| Formula | System | Theory | Remark | Binding energy Eb of the carbon 1s level with respect to the vacuum level of the surface without adsorbates (calibrated to one measured line) [eV] |
|---|---|---|---|---|
| bare anatase TiO2(101) | C atom (bonded to N and 2 C; C-N 1.36 Å, C-C 1.40 to 1.41 Å) of intact adsorbed benzotriazole, coverage 0.86 per nm² | HSE06 ΔSCF on r2SCAN+rVV10 geometries | its lab check passed, but had no case like this | 291.14 |
| hydroxylated (001) surface of monoclinic HfO2 with 7.6 bridging OH groups per nm² | C atom (in C11H24N3Zr; bonded to H, 2 C and Zr) of reacted ZrCp(NMe2)3 (turned into C11H24N3Zr (with H from the slab, on Hf and O)), coverage 0.95 per nm² | r2SCAN ΔSCF on r2SCAN+rVV10 geometries | its lab check passed, but had no case like this; other products may be lower | 288.54 |
| SiO2(101) (α-cristobalite, OSiMe3: 2.4 nm⁻², OH: 2.4 nm⁻²) | C atom (in a molecule with no bond to the surface; bonded to 2 H and 2 C; one of 2 alike) of intact adsorbed BuNH2, coverage 0.61 per nm² | r2SCAN ΔSCF on r2SCAN+rVV10 geometries | its lab check passed, but had no case like this; one of several forms of this termination | 289.66 |